1. triuranium silicide (I4/mcm, tetragonal): HSE12 computed band gap 0.00 eV; vs lab value: band gap 0 eV (metallic, no gap)